r²SCAN+rVV10 run on cesium nickel germanide Cs3NiGe4 in Pmmn finished: net spin moment = 0.0 μB per atom
DFT (r2SCAN) run on cesium platinum carbide Cs2PtC2 in P-3m1 finished: net spin moment = 0.0 μB per atom
DFT (r2SCAN) run on α-diboron trioxide finished: net spin moment = 0.0 μB per atom
DFT (r2SCAN) run on Ni-Cu-Al compound Ni2Cu2Al in I4/mmm finished: net spin moment = 0.0 μB per atom
DFT (r2SCAN) run on sodium lithium oxide NaLiO2 in P6_3/mmc finished: net spin moment = 0.0 μB per atom
r²SCAN+rVV10 run on cesium mercury titanium chloride Cs2HgTiCl6 in Fm-3m finished: net spin moment = 0.0 μB per atom
DFT (r2SCAN) run on Sr2(CO3)F2 in Cm finished: net spin moment = 0.0 μB per atom
r²SCAN+rVV10 run on Cs2PdCl5 in I4/mmm finished: net spin moment = 0.0 μB per atom
DFT (r2SCAN) run on Na3O(NO2) in Cmm2 finished: net spin moment = 0.0 μB per atom
DFT (r2SCAN) run on barium silicide BaSi8 in R-3m finished: net spin moment = 0.0 μB per atom
r²SCAN+rVV10 run on germanium(IV) oxide in P4_12_12 finished: net spin moment = 0.0 μB per atom
DFT (r2SCAN) run on lithium gold nitride Li7AuN2 in Cmmm finished: net spin moment = 0.0 μB per atom